| Compound | Symmetry | Case | Theory | Density of electronic states g(E) within roughly 0.4 eV on either side of the Fermi level [states/eV per atom] |
|---|---|---|---|---|
| Ti₆AuAs₂ | P31m, No. 157 | - | DFT-r2SCAN | 0.711 |
| RuZnSn₄ | I4/mcm, No. 140 | silver at the ruthenium position, on 1 of 4 sublattice sites | BEEF-vdW | 0.432 |
| 4H(a)-tantalum(IV) selenide | - | germanium at the selenium position (site 1 of 4), on 1 of 24 sublattice sites | r²SCAN+D3(BJ) | 0.627 |
| La₃Rh₇Au₂ | C2/m, No. 12 | neutral antisite lanthanum on the gold sublattice, 36 atoms per supercell | DFT-PBEsol | 0.704 |